First-principles data

one H2 molecule on free-standing monolayer 1H-MoS2 with a vacancy of one Mo and three of its S neighbours (cut from the upper face), in its physisorption well on the upper side by r²SCAN+rVV10 (remark: the defect has reconstructed, with an atom moved to another site) -> molecular H-H bond length 0.745 Å, largest shift in position of a sheet atom 0.01 Å, net spin magnetisation 0.00 Bohr magnetons